DFT results

| Crystal | Symmetry | System | observed | Theory | Result |
|---|---|---|---|---|---|
| CuSO4 | I-4 | - | CuSO4 (orthorhombic, Pnma): formation enthalpy = -769.9 kJ/mol (298 K) | DFT (PBEsol) | ΔEf -1.14 eV/atom |
| TlOsCl6 | R-3m | - | - | HSE06 hybrid DFT | net magnetization 0.00 Bohr magnetons per atom |
| Sc3TaCo4 | P4/mmm | +1% biaxial strain in the (001) plane | - | r2SCAN meta-GGA | volume per atom 15.0 A^3/atom |
| YScAl4N6 | Pm | +2.4% uniaxial strain along [001], other dimensions held | - | DFT-LDA | calculated bandgap 1.20 eV |
| BiCuAu2 | P4/mmm | - | - | MS0 | DOS near EF (about ±0.2 eV) 0.287 states/eV per atom; average electron speed at the Fermi level 8.716 10⁵ m/s |
| Sn3Pd2Ag6Sb | Pmm2 | - | - | PBEsol+DMFT | largest persistent d-electron local moment in the paramagnet 0.015 μ_B; largest instantaneous d-shell moment m_inst 0.594 μ_B; mass enhancement m*/m 1.007 |
| Nb3B4 | Immm | uniaxial strain ε = +2.4% along [100] | - | PET-OMat-S (machine-learned potential) | energy relative to the unstrained structure 8.621 meV atom⁻¹; tension-positive uniaxial stress 10.53 GPa |
| Ga4AlLi3La2 | P-4m2 | - | - | r2SCAN meta-GGA | ρ 4.962 g cm⁻³; ⟨dNN⟩ 2.712 Å; cell length a 4.354 Å; lattice parameter c 10.67 Å; average first-shell bond length around the Ga site 2.583 Å |
| vanadium | P6_3/mmc | - | - | PBEsol+DMFT | largest persistent d-electron local moment in the paramagnet 0.317 μ_B; largest instantaneous d-shell moment m_inst 1.929 μ_B; mass enhancement m*/m 1.345 |
| Ti2WTa3C6 | P-3m1 | uniaxial strain ε = +0.5% along [11-20] | - | DFT (PBEsol) | DOS near EF (about ±0.4 eV) 0.326 states/eV per atom; energy relative to the unstrained structure 0.434 meV atom⁻¹; tension-positive uniaxial stress 2.461 GPa |
| Mg2STe | P-4m2 | - | - | DFT (PBEsol) | volume per atom 27.5 A^3/atom |
| In2Ni4Au3 | C2/m | - | - | SevenNet-l3i5 (machine-learned potential) | VRH shear modulus G 30.98 GPa; Young's modulus E in the Hill approximation 86.96 GPa; Poisson's ratio (Hill) 0.404; longitudinal sound speed in the polycrystalline material 3.898 km s⁻¹; polycrystalline shear wave velocity 1.567 km s⁻¹; Debye temperature from elastic constants 212.2 K |